Computed values

compound, space group, case, method, remark, result
Ni3PtCa2P4, P-4m2, -, r2SCAN meta-GGA, -, average DOS within approximately ±0.2 eV of the Fermi level 0.504 states/eV per atom
Sb2B2PAs3, Cm, -, r2SCAN meta-GGA, -, average DOS within approximately ±0.2 eV of the Fermi level 0.157 states/eV per atom
LaCaSe2, P4/mmm, "(001) biaxial strain, ε = -1.5%", DFT-LDA, -, average DOS within approximately ±0.2 eV of the Fermi level 0.283 states/eV per atom; mean Fermi speed 8.490 10⁵ m/s; E(ε) − E(0) 7.268 meV/atom; mean in-plane normal stress in the tension-positive convention -3.113 GPa
Sn2Sc6C, P-3m1, same cell size and shape as Sc6Sn2O, BEEF-vdW, "doubtful: the average over energy may be far from the value at the Fermi level itself, and can even change the other way", average DOS within approximately ±0.2 eV of the Fermi level 1.249 states/eV per atom
ZnAuCuPd2, Cmcm, -, HSE12s, -, average DOS within approximately ±0.2 eV of the Fermi level 0.228 states/eV per atom
Al2YLa, P4/mmm, -, MS0, -, average DOS within approximately ±0.2 eV of the Fermi level 0.352 states/eV per atom; mean Fermi speed 4.998 10⁵ m/s
Ga5Y4Ge, C2/m, same cell size and shape as Y4Si5Ge, GGA-PBEsol, -, average DOS within approximately ±0.2 eV of the Fermi level 0.804 states/eV per atom
PdTe, Fm-3m, -, rSCAN, -, average DOS within approximately ±0.2 eV of the Fermi level 0.580 states/eV per atom; mean Fermi speed 9.913 10⁵ m/s; ΔE relative to P63/mmc 72.59 meV/atom